Calculated properties

Compound & Method & Remark & Result \\
\hline
single Sb dopant replacing a host atom 2.2 Å under the Rh(111) surface & rev-vdW-DF2 & - & z(Sb) − z(top atoms of clean surface) -2.08 Å; off-centre displacement of the antimony atom 0.07 Å; nearest Sb–Rh separation 2.69 Å; partial charge on Sb from Bader analysis 0.84 e; maximum atomic displacement d_max in the host 0.10 Å \\
Sb in place of one Si atom 4.4 Å below the Si-terminated tetragonal WSi2(112) surface & rev-vdW-DF2 & - & z(Sb) − z(top atoms of clean surface) -4.33 Å; off-centre displacement of the antimony atom 0.09 Å; nearest Sb–W separation 2.66 Å; nearest Sb–Si separation 2.71 Å; partial charge on Sb from Bader analysis 0.03 e; maximum atomic displacement d_max in the host 0.26 Å \\
Sb substituting for one Ir atom 4.6 Å beneath the stepped Ir(211) surface & rev-vdW-DF2 & - & z(Sb) − z(top atoms of clean surface) -4.57 Å; off-centre displacement of the antimony atom 0.02 Å; nearest Sb–Ir separation 2.76 Å; partial charge on Sb from Bader analysis 0.94 e; maximum atomic displacement d_max in the host 0.07 Å \\
substitutional Sb at the Nb site 4.1 Å below the Si-terminated NbSi2(10-12) surface & rev-vdW-DF2 & metastable, as a structure with a displaced host atom lies lower & z(Sb) − z(top atoms of clean surface) -3.89 Å; off-centre displacement of the antimony atom 0.37 Å; nearest Sb–Si separation 2.70 Å; nearest Sb–Nb separation 2.93 Å; partial charge on Sb from Bader analysis 0.07 e; maximum atomic displacement d_max in the host 0.44 Å \\